{"formula": "Ag8In", "sg": "I4/mmm", "xc": "PET-MAD-S 1.6 (machine-learned potential)", "GH [GPa]": 26.81, "Young's modulus E in the Hill approximation [GPa]": 72.61, "second-order elastic constant C11 [GPa]": 128.9, "second-order elastic constant C12 [GPa]": 48.63, "second-order elastic constant C13 [GPa]": 72.69, "second-order elastic constant C33 [GPa]": 101.5}
{"formula": "In5As3S3", "sg": "Pmm2", "xc": "PET-MAD-S 1.6 (machine-learned potential)", "GH [GPa]": 14.13, "Young's modulus E in the Hill approximation [GPa]": 37.17, "Poisson's ratio (Hill)": 0.315, "longitudinal sound velocity vl (polycrystalline) [km s⁻¹]": 3.325, "polycrystalline transverse sound velocity [km s⁻¹]": 1.727, "θD from elastic constants [K]": 188.4}
{"formula": "Ru2CuAl", "sg": "P4/mmm", "xc": "PET-OMat-S (machine-learned potential)", "GH [GPa]": 83.66, "Young's modulus E in the Hill approximation [GPa]": 220.5, "second-order elastic constant C11 [GPa]": 361.1, "second-order elastic constant C12 [GPa]": 69.00, "second-order elastic constant C13 [GPa]": 176.1, "second-order elastic constant C33 [GPa]": 250.1}
{"formula": "WNi3", "sg": "Pmmn", "xc": "EAM (force field)", "remark": "doubtful: it relaxed to a cell whose proportions differ from the given one's by over 8%", "GH [GPa]": 63.98, "Young's modulus E in the Hill approximation [GPa]": 172.4, "Poisson's ratio (Hill)": 0.347, "longitudinal sound velocity vl (polycrystalline) [km s⁻¹]": 4.673, "polycrystalline transverse sound velocity [km s⁻¹]": 2.259, "θD from elastic constants [K]": 330.9}
{"formula": "KBaBi", "sg": "P-62m", "xc": "AM05", "GH [GPa]": 12.40, "Young's modulus E in the Hill approximation [GPa]": 31.28, "second-order elastic constant C11 [GPa]": 36.65, "second-order elastic constant C12 [GPa]": 14.53, "second-order elastic constant C13 [GPa]": 13.72}
{"formula": "In3GaGe4O14", "sg": "R-3m", "xc": "MACE-MPA-0 (machine-learned potential)", "GH [GPa]": 67.69, "Young's modulus E in the Hill approximation [GPa]": 180.8, "second-order elastic constant C11 [GPa]": 252.8, "second-order elastic constant C12 [GPa]": 135.5, "second-order elastic constant C13 [GPa]": 151.2, "second-order elastic constant C33 [GPa]": 274.8}
{"formula": "Hf2ZrN2", "sg": "R3m", "xc": "PET-OMat-S (machine-learned potential)", "GH [GPa]": 106.2, "Young's modulus E in the Hill approximation [GPa]": 268.0, "second-order elastic constant C11 [GPa]": 354.3, "second-order elastic constant C12 [GPa]": 96.79, "second-order elastic constant C13 [GPa]": 113.4, "second-order elastic constant C33 [GPa]": 336.3}
{"formula": "In2BAl2P5", "sg": "I-4m2", "xc": "MACE-MPA-0 (machine-learned potential)", "GH [GPa]": 32.83, "Young's modulus E in the Hill approximation [GPa]": 87.19, "second-order elastic constant C11 [GPa]": 138.1, "second-order elastic constant C12 [GPa]": 35.35, "second-order elastic constant C13 [GPa]": 73.74, "second-order elastic constant C33 [GPa]": 122.2}
{"formula": "MgSc2SiS6", "sg": "R-3", "xc": "SevenNet-0 (machine-learned potential)", "GH [GPa]": 27.27, "Young's modulus E in the Hill approximation [GPa]": 70.94, "second-order elastic constant C11 [GPa]": 90.61, "second-order elastic constant C12 [GPa]": 38.90, "second-order elastic constant C13 [GPa]": 39.83, "second-order elastic constant C33 [GPa]": 119.3}
{"formula": "Cd5Hg2Se2Te5", "sg": "R3m", "xc": "Stillinger-Weber (force field)", "GH [GPa]": 20.00, "Young's modulus E in the Hill approximation [GPa]": 52.28, "second-order elastic constant C11 [GPa]": 74.29, "second-order elastic constant C12 [GPa]": 32.13, "second-order elastic constant C13 [GPa]": 29.20, "second-order elastic constant C33 [GPa]": 76.77}
{"formula": "TiInF6", "sg": "R-3", "xc": "SevenNet-l3i5 (machine-learned potential)", "remark": "doubtful: it relaxed to a cell whose proportions differ from the given one's by over 8%", "GH [GPa]": 17.22, "Young's modulus E in the Hill approximation [GPa]": 45.71, "second-order elastic constant C11 [GPa]": 67.12, "second-order elastic constant C12 [GPa]": 26.20, "second-order elastic constant C13 [GPa]": 39.04, "second-order elastic constant C33 [GPa]": 54.18}
{"formula": "Ba2UMnO6", "sg": "Fm-3m", "xc": "r²SCAN", "remark": "doubtful", "GH [GPa]": 54.22, "Young's modulus E in the Hill approximation [GPa]": 140.5, "Poisson's ratio (Hill)": 0.296, "longitudinal sound velocity vl (polycrystalline) [km s⁻¹]": 5.066, "polycrystalline transverse sound velocity [km s⁻¹]": 2.728, "θD from elastic constants [K]": 366.6}
{"formula": "ordered MnSe0.2Te0.8", "sg": "I-4m2", "case": "lattice fixed to that of Cd5SeTe4", "xc": "HSE", "GH [GPa]": 14.42, "Young's modulus E in the Hill approximation [GPa]": 37.44, "second-order elastic constant C11 [GPa]": 53.54, "second-order elastic constant C12 [GPa]": 15.34, "second-order elastic constant C13 [GPa]": 24.61, "second-order elastic constant C33 [GPa]": 42.91}
{"formula": "Cs2SnF6", "sg": "Fm-3m", "xc": "LDA", "GH [GPa]": 7.52, "Young's modulus E in the Hill approximation [GPa]": 20.36, "second-order elastic constant C11 [GPa]": 32.47, "second-order elastic constant C12 [GPa]": 18.31, "second-order elastic constant C44 [GPa]": 7.84}
{"formula": "CaTe2O5", "sg": "C2/c", "xc": "MACE-MPA-0+D3(BJ) (machine-learned potential)", "GH [GPa]": 21.15, "Young's modulus E in the Hill approximation [GPa]": 54.90, "Poisson's ratio (Hill)": 0.298, "longitudinal sound velocity vl (polycrystalline) [km s⁻¹]": 3.949, "polycrystalline transverse sound velocity [km s⁻¹]": 2.118, "θD from elastic constants [K]": 276.5}
{"formula": "CaBi2O6", "sg": "P-31m", "xc": "MACE-MPA-0 (machine-learned potential)", "GH [GPa]": 35.75, "Young's modulus E in the Hill approximation [GPa]": 93.41, "second-order elastic constant C11 [GPa]": 180.1, "second-order elastic constant C12 [GPa]": 102.0, "second-order elastic constant C13 [GPa]": 45.67, "second-order elastic constant C33 [GPa]": 76.98}
{"formula": "AuGaTe2", "sg": "I-42d", "xc": "LDA", "GH [GPa]": 18.69, "Young's modulus E in the Hill approximation [GPa]": 50.89, "second-order elastic constant C11 [GPa]": 78.14, "second-order elastic constant C12 [GPa]": 55.30, "second-order elastic constant C13 [GPa]": 52.83, "second-order elastic constant C33 [GPa]": 72.71}
{"formula": "Rb2Si3Te5", "sg": "C2/m", "xc": "r²SCAN", "GH [GPa]": 7.23, "Young's modulus E in the Hill approximation [GPa]": 19.39, "Poisson's ratio (Hill)": 0.341, "longitudinal sound velocity vl (polycrystalline) [km s⁻¹]": 2.666, "polycrystalline transverse sound velocity [km s⁻¹]": 1.310, "θD from elastic constants [K]": 133.6}
{"formula": "BaTeCl6", "sg": "C2", "xc": "PET-MAD-S 1.6 (machine-learned potential)", "GH [GPa]": 5.83, "Young's modulus E in the Hill approximation [GPa]": 15.61, "Poisson's ratio (Hill)": 0.339, "longitudinal sound velocity vl (polycrystalline) [km s⁻¹]": 2.702, "polycrystalline transverse sound velocity [km s⁻¹]": 1.332, "θD from elastic constants [K]": 143.0}
{"formula": "ordered HfBr2.5Cl0.5", "sg": "Amm2", "xc": "rVV10", "remark": "doubtful: this method may have relaxed the cell to another structure than the given one", "GH [GPa]": 11.40, "Young's modulus E in the Hill approximation [GPa]": 28.57}
{"formula": "Y2CI2", "sg": "P-3m1", "xc": "SevenNet-l3i5+D3(BJ) (machine-learned potential)", "GH [GPa]": 19.34, "Young's modulus E in the Hill approximation [GPa]": 50.04, "second-order elastic constant C11 [GPa]": 97.34, "second-order elastic constant C12 [GPa]": 33.29, "second-order elastic constant C13 [GPa]": 15.64, "second-order elastic constant C33 [GPa]": 57.81}
{"formula": "UCu2Si2", "sg": "P4/nmm", "xc": "PET-OMat-S (machine-learned potential)", "GH [GPa]": 53.63, "Young's modulus E in the Hill approximation [GPa]": 140.1, "second-order elastic constant C11 [GPa]": 180.9, "second-order elastic constant C12 [GPa]": 81.06, "second-order elastic constant C13 [GPa]": 97.45, "second-order elastic constant C33 [GPa]": 168.8}
{"formula": "V3NiN", "sg": "Pm-3m", "case": "on the lattice of V3PtN", "xc": "MACE-MPA-0 (machine-learned potential)", "GH [GPa]": 81.96, "Young's modulus E in the Hill approximation [GPa]": 214.8, "second-order elastic constant C11 [GPa]": 334.7, "second-order elastic constant C12 [GPa]": 115.7, "second-order elastic constant C44 [GPa]": 67.43, "Poisson's ratio (Hill)": 0.310}
{"formula": "Ru3Ni7", "sg": "C2/m", "xc": "MACE-MPA-0 (machine-learned potential)", "GH [GPa]": 98.94, "Young's modulus E in the Hill approximation [GPa]": 258.5, "Poisson's ratio (Hill)": 0.306, "longitudinal sound velocity vl (polycrystalline) [km s⁻¹]": 5.973, "polycrystalline transverse sound velocity [km s⁻¹]": 3.158, "θD from elastic constants [K]": 459.7}